Computed values

| Compound | Functional | Shortest nearest-neighbor distance across the interface [Å] | Potential step due to the interface dipole [eV] |
|---|---|---|---|
| I4/mmm In(101) on P-3m1 MgBr2(0001) | r2SCAN+rVV10 | 3.81 | 0.310 |